First-principles data

Formula  Space group  Case  Theory  Result
Sc3Ir6AlGa20  C2  -  DFT-r2SCAN  near-Fermi-level density of states (DOS, window half-width ≈ 0.4 eV) 0.401 states/eV per atom
CrIr3  P6_3/mmc  V_{Ir}×, 24-atom host supercell  r²SCAN-L  near-Fermi-level density of states (DOS, window half-width ≈ 0.4 eV) 0.858 states/eV per atom; spin polarisation in the vicinity of the Fermi level 28.73 %; net spin magnetic moment per cell 5.853 μ_B; largest single-site spin moment (m_max) 1.836 μ_B
Ta6V7  R-3m  -  DFT-HSE06  near-Fermi-level density of states (DOS, window half-width ≈ 0.4 eV) 0.709 states/eV per atom
CaLaPd5P2  P4/mmm  Sr_{La}, sublattice concentration 1/4  DFT-PBEsol  near-Fermi-level density of states (DOS, window half-width ≈ 0.4 eV) 0.278 states/eV per atom
LaTa2N4  Cmcm  Hf_{La}, sublattice concentration 1/6  DFT-r2SCAN  near-Fermi-level density of states (DOS, window half-width ≈ 0.4 eV) 0.174 states/eV per atom
ordered PtSe1.5Te0.5  Pm  Sb_{Te}, sublattice concentration 1/4  DFT (LDA)  near-Fermi-level density of states (DOS, window half-width ≈ 0.4 eV) 0.296 states/eV per atom
TiMoN  P4/nmm  -  DFT-PBEsol  near-Fermi-level density of states (DOS, window half-width ≈ 0.4 eV) 0.562 states/eV per atom; polycrystalline shear modulus in the Voigt-Reuss-Hill approximation 126.0 GPa; E_VRH 326.4 GPa; single-crystal elastic constant C11 445.5 GPa; single-crystal elastic constant C12 120.8 GPa; single-crystal elastic constant C13 201.0 GPa
fcc Zr  -  V_{Zr}×, 27-atom host supercell  r²SCAN+SOC  near-Fermi-level density of states (DOS, window half-width ≈ 0.4 eV) 1.361 states/eV per atom